A surface Zr atom (bonded to 7 O, and to O of the adsorbate; 1.2 Å below the adsorbate-free surface's top heavy atom) beside intact adsorbed CoCp(CO)2 on hydroxylated m-ZrO2(-111) at a bridging OH coverage of 4.5 nm⁻² (at a coverage of 0.75/nm²) was studied in r²SCAN ΔSCF on r²SCAN+rVV10 geometries (remark: its lab check passed, but had no case like this; less sure, as electrons probably drifted into a level that the hole pulls down; less sure for a transition metal in a compound), where its Zr 3d5/2 core-level shift with respect to the substrate line equals 0.49 eV and its core-hole screening contribution to the Zr 3d5/2 BE shift relative to the substrate signal equals 0.01 eV.